Computed values

Crystal, Space group, Functional, Remark, Result, measured
RbYPuCl6, P-31c, r2SCAN+rVV10, -, magnetisation μ_0M 0.23 T, -
MgHfSn2, No. 166, DFT-r2SCAN, -, R(450 nm) 63 %; R(550 nm) 63 %; R(633 nm) 60 %; R(650 nm) 60 %, -
Sc2Mg5Zr, No. 38, DFT-r2SCAN, -, free-carrier plasma frequency 1.99 eV; root-mean-square Fermi velocity 2.49 ×10⁵ m/s; bulk resistivity × electron mean free path 33.2 ×10⁻¹⁶ Ω m²; min. plasma freq. 1.83 eV; maximum plasma frequency 2.18 eV; ρλ product along the best axis 27.5 ×10⁻¹⁶ Ω m², -
Ti3Ru2Pt, No. 123, DFT-r2SCAN, -, Re ε_r at 633 nm wavelength 9.2; dielectric loss factor ε″ at 633 nm wavelength 23, -
Co5Al4Ge, No. 123, DFT-r2SCAN, "metallic, and in good metals electrons carry most of the heat", Pugh's ductility index (B/G) 1.67; longitudinal sound velocity 6.92 km s⁻¹; speed of sound (transverse waves) 4.00 km s⁻¹; average sound velocity 4.44 km s⁻¹; Debye temperature (Θ_D) 585 K; minimal lattice thermal conductivity (k_min) 1.6 W/mK, -
IrS2, No. 62, DFT-HSE06, -, "calculated direct gap E_g^dir 1.20 eV; calculated E_g (with SOC) 1.12 eV; calculated direct gap E_g,dir with spin-orbit coupling included 1.18 eV", "optical gap 0.9 eV (orthorhombic, polycrystal, p-type), optical gap 0.9 eV (298 K)"
SrAgIn2Sn, I4mm, DFT-r2SCAN, -, formation enthalpy -0.43 eV/atom, -
CsHg2Br, No. 11, DFT-HSE06, -, calculated band gap E_g 1.40 eV, -
Cu4TeS3, No. 31, DFT-r2SCAN, -, electronic density of states N(E_F) with SO coupling 0.68 per eV per atom, -
Ca3Ni2Ga4, No. 12, DFT-r2SCAN, -, DOS at the Fermi level 0.48 per eV per atom, -
ScPt2Cu, No. 47, DFT-r2SCAN, -, average Bader charge of Sc 1.66 e; average Bader charge of Pt -0.96 e; average Bader charge of Cu 0.25 e, -
VRh, No. 65, DFT-r2SCAN, -, V 3d projected DOS at the Fermi level (states/eV per V atom) 0.68; Rh 4d projected DOS at the Fermi level (states/eV per Rh atom) 0.24, -
Ti5VC6, C2/m, DFT-r2SCAN, -, K_0 273 GPa, -
ScZrSb, No. 139, DFT-r2SCAN, -, K_0 86 GPa, -
Ca2NiIrN2, No. 47, DFT-r2SCAN, -, Ni–N nearest-neighbor distance 1.76 Å; Ir–N nearest-neighbor distance 1.86 Å; Ca–N nearest-neighbor distance 2.54 Å, -
LaNi3Ga2, P6/mmm, DFT-r2SCAN, -, formation enthalpy -0.50 eV/atom, -
La4Pd3Cu, No. 25, DFT-r2SCAN, -, average Bader charge of La 1.33 e; average Bader charge of Pd -1.42 e; average Bader charge of Cu -1.08 e, -
MnHfF6, No. 225, r2SCAN+U, -, Mn-site μ_spin magnitude (incl. SOC) 4.28 Bohr magnetons, -
Nb2Fe3Ni, No. 194, DFT-r2SCAN, -, average Bader charge of Nb 0.87 e; average Bader charge of Fe -0.33 e; average Bader charge of Ni -0.75 e, -
TiWMn2, No. 123, DFT-r2SCAN, -, electric field gradient (EFG) V_zz at manganese nuclei 0.73 ×10²¹ V/m²; asymmetry parameter of the electric field gradient at Mn 0.87; modulus of the manganese nuclear quadrupole coupling e²Qq/h 5.82 MHz; highest Mn NQR frequency 1.57 MHz, -
Sc6Ag5Ga, No. 65, DFT-r2SCAN, -, free-carrier plasma frequency 3.64 eV; root-mean-square Fermi velocity 3.95 ×10⁵ m/s; bulk resistivity × electron mean free path 15.7 ×10⁻¹⁶ Ω m²; min. plasma freq. 3.54 eV; maximum plasma frequency 3.78 eV; ρλ product along the best axis 14.2 ×10⁻¹⁶ Ω m², -
La2Ga3Al5, No. 115, DFT-r2SCAN, -, product of resistivity and electron mean free path along the least favourable axis 17.5 ×10⁻¹⁶ Ω m², -
TiNb3In2C2, No. 156, DFT-r2SCAN, -, avg. Bader vol. (Ti) 10.1 Å³; avg. Bader vol. (Nb) 14.5 Å³; avg. Bader vol. (In) 23.6 Å³; avg. Bader vol. (C) 11.9 Å³, -
AgGaCr4Se8, No. 216, DFT-HSE06, -, calculated band gap E_g 0.48 eV, -
GeAs2O7, P-1, r2SCAN+SOC, -, spin-splitting energy ΔE (VB) 0.00 meV; k-linear spin-splitting coefficient of the valence band 0.00 eV Å; conduction band spin-splitting energy 0.00 meV; spin-splitting coefficient α for conduction electrons 0.00 eV Å, -
Ba2Au4InGa3, No. 115, DFT-r2SCAN, -, average Bader charge of Ba 1.32 e; average Bader charge of Au -1.00 e; average Bader charge of In 0.38 e; average Bader charge of Ga 0.32 e, -
HfNbGe, No. 62, DFT-r2SCAN, -, Ge 4p PDOS per atom integrated over occupied states 3.0; occupied Ge 4p band centre relative to E_F -3.06 eV, -
PbSe, No. 194, r2SCAN+rVV10, -, conduction-band density-of-states effective mass 2.5 mₑ; effective density of states at the conduction band edge at room temperature 1e+20 cm⁻³; energy difference between the first and second conduction bands 0.00 eV; effective mass of holes 0.27 mₑ; m_h* (DOS) 0.74 mₑ; effective density of states in the valence band at room temperature 1.6e+19 cm⁻³, PbSe (Fm-3m): hole mass 0.34 m_e (weighted average)
RbY6C2Br12, No. 2, r2SCAN+rVV10, -, average Bader charge of Rb 0.89 e; average Bader charge of Y 1.88 e; average Bader charge of C -1.58 e; average Bader charge of Br -0.75 e, -
C14H28CoN2O12, No. 2, r2SCAN+U+rVV10, -, stiffness coefficient c44 30.0 GPa; stiffness coefficient c55 9.0 GPa; stiffness coefficient c66 5.6 GPa; stiffness coefficient c14 -4.4 GPa; stiffness coefficient c15 2.5 GPa; stiffness coefficient c16 1.5 GPa, -
Hf4C2TeS, P-6m2, DFT-r2SCAN, -, DOS at the Fermi level 0.17 per eV per atom, -
TaIr2Zn, No. 47, DFT-r2SCAN, -, stiffness coefficient c11 382 GPa; stiffness coefficient c12 225 GPa; stiffness coefficient c13 149 GPa; stiffness coefficient c22 382 GPa; stiffness coefficient c23 208 GPa; stiffness coefficient c33 435 GPa, -